| compound | space group | theory | remark | result |
|---|---|---|---|---|
| tetragonal InO2SY | P4mm, no. 99 | vdW-DF3-opt2 | - | calculated band gap 1.9 eV |
| rhombohedral AuBa2P | R3m, no. 160 | r²SCAN | doubtful | hole mass (harmonic mean over directions) 4.714 m_e |
| orthorhombic Mo4TaW | Cmmm, no. 65 | PET-MAD-S 1.6 (machine-learned potential) | - | energy of formation -0.1 eV per atom |
| tetragonal CGe3Si2 | I-4m2, no. 119 | PET-MAD-S 1.6 (machine-learned potential) | - | volume 18 Å³ per atom |